DFT results

TiV4Si3 (I4/mcm), (101) surface, 4.2 Å film
functional: DFT-PBE
γ_surf: 2.06 J/m²

Co2ZrSi2 (I4/mmm), (100) surface, 5.6 Å film
functional: optB86b-vdW
remark: doubtful: it includes the strain energy of another functional's geometry
γ_surf: 2.88 J/m²

ordered SnS1.5Se0.5 (Imm2)
functional: DFT-PBEsol
unit-cell edge length a: 7.352 angstrom
unit-cell edge length b: 7.459 angstrom
c-axis lattice parameter: 10.45 angstrom

TiBiFe2O6 (R3)
functional: revPBE
remark: not the ground state; doubtful: it includes the strain energy of another functional's geometry
enthalpy of formation: -1.51 eV atom⁻¹

phenacite-type germanium(IV) nitride (0001), thickness t = 7.8 Å
functional: HSE06@PBE
calculated direct band gap: 1.863 eV

MnP-type nickel germanide (010), thickness t = 6.9 Å
functional: DFT (LDA)
D(E) averaged from about 0.2 eV below to about 0.2 eV above E_F: 0.495 states/eV per atom

Al2CS (R3m)
functional: DFT-PBEsol
unit-cell edge length a: 3.437 angstrom
c-axis lattice parameter: 18.04 angstrom
density ρ: 2.646 g/cm³
average nearest-neighbour interatomic distance: 2.036 angstrom
minimum nearest-neighbour distance: 1.907 angstrom

MgGeN2 (magnesium germanium nitride) (P3m1)
functional: PET-OMat-S (machine-learned potential)
G_Hill: 70.91 GPa
Hill Young's modulus E_H: 179.0 GPa
stiffness matrix element C11: 227.9 GPa
stiffness matrix element C12: 89.87 GPa
stiffness matrix element C13: 52.28 GPa
stiffness matrix element C33: 284.0 GPa

Sb2Se3 (antimony triselenide), Sn_Sb in a sheet, 1 in every 14 substituted
functional: DFT-PBE
largest atomic spin magnetic moment: 0.145 Bohr magnetons

δ-molybdenum mononitride (P63mc), neutral B_i, 32-atom supercell
functional: rev-vdW-DF2
D(E) averaged from about 0.4 eV below to about 0.4 eV above E_F: 0.418 states/eV per atom

zinc-blende CdSe (F-43m)
functional: MACE-MPA-0 (machine-learned potential)
bulk elastic modulus: 39 GPa
observed: CdSe (P63mc): bulk modulus = 54 GPa (polycrystal, 298 K)

PbGe (F-43m), neutral Pb-on-Ge antisite, 32-atom cell, Pb-rich
functional: DFT-PBE
formation energy: 0.63 eV

CoFe (Cmmm), (010) surface, 8.0 Å film
functional: DFT (LDA)
magnetic moment: 2.25 μB per atom

SrCaOsH6 (F-43m)
functional: r2SCAN+SOC
remark: doubtful
directionally averaged hole effective mass (harmonic mean): 7.508 m_e

ScAlInGaO6 (R3)
functional: DFT-r2SCAN
remark: doubtful
directionally averaged hole effective mass (harmonic mean): 2.220 m_e

TaNb2N3 (Amm2), W_Ta, 20% W substitution
functional: DFT-PBE
unit-cell edge length a: 2.882 angstrom
unit-cell edge length b: 2.953 angstrom
c-axis lattice parameter: 15.35 angstrom
⟨d⟩ from the doped site to its 6 NNs: 2.206 angstrom
relative change in mean atomic volume: -0.483 %